Simulation summary

Formula  Case  Functional  Remark  Initial-state ΔBE(O 1s) vs. the O mean in the defect-free film [eV]  Change in the atom's initial-state O 1s binding energy on introducing the defect [eV]
InGaZnO$_{4}$ (amorphous)  O atom (bonded to 1 In and 3 Zn; to 1 In and 2 Zn without the defect; 2.89 Å from the defect) at interstitial H (charge -1; as a hydroxyl; nearest metals Zn at 2.2 Å, Zn at 2.4 Å, In at 2.8 Å, Ga at 2.9 Å and Zn at 3.1 Å)  r2SCAN  not checked against measurements; a learned potential made the glass; metals trap two of the electrons, and in HSE06 such forms are almost never as stable as charge +1; includes a lasting rearrangement of the glass; without the cell's charged background, about 0.2 eV higher per unit of positive charge; with the core hole its sign may differ  -0.81  -0.07